Calculated properties

Experimentally, ZrSe2 (1T, P-3m1) has a band gap of 1.1 eV. Within HSEsol, zirconium(IV) selenide (#166) is found to have a calculated band gap of 0.87 eV.
PdSnTe₄ (#12) was studied in r2SCAN+D3(BJ), where its formation energy equals -0.24 eV/atom.
Within OFR2, Cr5Ta (P6/mmm) is found to have a formation energy of 0.28 eV/atom.
Within PET-OMat-S (machine-learned potential), Ca2IrAgC (P4/mmm) is found to have a volume of 20.6 Å³/atom.